1. Zr₃Zn₄Se in I4/mcm, S_Se defect, 1 in 4: vdW-DF2 (remark: doubtful: it includes the strain energy of another functional's geometry) substitution energy E_sub -1.28 eV